First-principles data

## ordinary Si-Si bond in the interfacial region of SiO$_2$ on relaxed Si$_{0.25}$Ge$_{0.75}$(001), 0.7 Å into the Si0.25Ge0.75 from interface 2, total charge 0, reaction: Si-Si + NH3 → Si-NH2 + H-Si
HSE06 results
remark: one path at one site in one model; an end point may not be fully relaxed; not checked against measurements
FS energy referenced to the separated reactants, neutral site and gas-phase NH$_3$: 0.57 eV